* double perovskite Tl2NiMnO6: r²SCAN+U, averaged at 300 K average effective mass of holes 1.53 mₑ
* Pb2CoMnO6 (R3): r²SCAN+U, averaged at 300 K average effective mass of holes 2.62 mₑ
* GeSi2As3 (Cmc21): r²SCAN+rVV10, without spin-orbit coupling, averaged at 300 K, over all directions average effective mass of holes 0.27 mₑ
* BeGa2S4 (I-4): r²SCAN+rVV10, averaged at 300 K average effective mass of holes 0.80 mₑ